Simulation summary

Formula  Space group  System  Theory  Remark  Lowest q = 0 optical phonon frequency ν_opt (minus sign if imaginary) [cm^-1]
In₃NAs₂  I-4m2, no. 119  -  DFT (r2SCAN)  -  44.86
Ti3FeAl4  P4/mmm  on the lattice of Mn3FeAl4  DFT (r2SCAN)  doubtful: it relaxed to a cell whose proportions differ from the given one's by over 8%  138.8
Al₂ZrN₂  R-3m, no. 166  -  r2SCAN+D3(BJ)  -  180.4
BaHfBi₂  R-3m, no. 166  -  PET-OMat-S (machine-learned potential)  -  70.19